triclinic CuAgBiO4 in P-1 by HSE06 (remark: doubtful: it includes the strain energy of another functional's geometry) => energy of mixing from Cu2BiO4 and Ag2BiO4 in the I41/a structure -18.65 meV/atom